Simulation summary

Compound  Case  Theory  Remark  min. E_seg, E(most stable segregation site) − E(most stable site in bulk W) [eV]
P at the Σ5 (210)[001] symmetric tilt grain boundary in bcc W  1.11 solute atoms per nm²  r2SCAN  this method missed its lab check  -3.50